Computed values

Q: What does r2SCAN meta-GGA give for in-plane Ru diffusion at the Rh(111)/TiN(111) coincidence interface (N-terminated TiN) (16:13 supercell match, relative rotation 13.9°, with the strain (-0.4% and -0.4%) applied to TiN) (remark: this method missed its lab check; an idealized interface; not relaxed in its magnetic state)?
A: The activation energy in the easiest direction minus the bulk's is -1.52 eV and the activation energy in the easiest direction minus the bulk's, plus the segregation energy is -1.64 eV.